First-principles data

When a thin film exposing the (110) face of Ag3Cu (~8 Å slab cut parallel to {100} of the cubic parent structure, with Au occupying the outermost Ag sites) is calculated with DFT-PBEsol, the work function φ is 4.93 eV.
We ran hybrid DFT (HSE06) on VWMoPd [#107] and found that its mixing energy relative to V2MoPd and W2MoPd in the P4/nmm structure is 12.14 meV atom⁻¹.